According to PBEsol, the SnS-type monolayer SnGeTe2 with Ge and Te in the upper half and Sn and Te in the lower half (homogeneous polarization reversal with the lattice held fixed) (remark: not checked against measurements) has an activation barrier for polarization switching of 13.67 meV per 4-atom cell.